- β-phase Si<sub>3</sub>N<sub>4</sub> (0001) surface with areal densities of 6.0 NH<sub>2</sub>/nm² and 6.0 NH/nm², band of the antisymmetric N-C stretch of CH3 bonded to N (2 modes per cell) at the reacting site before the step N-Hf(NH2)(NMe2)2* + NH3 → N-Hf(NH2)2(NMe2)* + HNMe2 (earlier: Hf(NMe2)4 binds at N-H and loses NMe2 as HNMe2, then NH3 replaces the grafted group's NMe2 with NH2, releasing HNMe2), 1.5 nm² cell: rev-vdW-DF2 (remark: not checked against measurements) surface-normal component of the infrared intensity per cell 10 km/mol
- Q³ α-cristobalite SiO<sub>2</sub>(101) surface (4.9 SiOH nm⁻²), band of the O-H stretch of weakly hydrogen-bonded OH bonded to Hf and Si (one mode per cell) at the reacting site after the step Ge-O-H* + Hf(NMe2)4 → Ge-O-Hf(NMe2)3* + HNMe2 (earlier: GeCl4 binds at O-H and loses Cl as HCl, then H2O replaces the grafted group's Cl with OH, releasing HCl (three times)), 1.6 nm² cell: rev-vdW-DF2 (remark: not checked against measurements; the product may have lower forms) surface-normal component of the infrared intensity per cell 0.2 km/mol
- (110)-oriented silicon with hydrogen surface termination outside the reaction site, band of the umbrella of GeH3 bonded to Ge (one mode per cell) at the reacting site after the step Ge2H6(g) → Ge2H5* + H* (at two bonded surface atoms (bare Si and bare Si)), 1.3 nm² cell: GGA-PBEsol (remark: not checked against measurements; the product may have lower forms) surface-normal component of the infrared intensity per cell 46 km/mol
- hydroxylated monoclinic HfO2(-111), with 2.3 terminal OH and 2.3 bridging OH per nm², band of the C-C stretch of CH bonded to two C and Ru (mixed with the bend of CH bonded to two C and Ru; 3 modes per cell) at the reacting site after the step O-H* + Ru(EtCp)(dmpd) → O-Ru(EtCp)* + Hdmpd (dmpd = 2,4-dimethylpentadienyl), 1.3 nm² cell: rev-vdW-DF2 (remark: not checked against measurements; the product may have lower forms) surface-normal component of the infrared intensity per cell 1.1 km/mol
- Ru(0001) + 1/4 ML O (hcp hollows, 2×2), band of the torsion of CH3 bonded to three Ru (one mode per cell) at the reacting site after the step AlMe3 → AlMe2* + Me*, 1.0 nm² cell: rev-vdW-DF2 (remark: not checked against measurements; the product may have lower forms) surface-normal component of the infrared intensity per cell 0.0 km/mol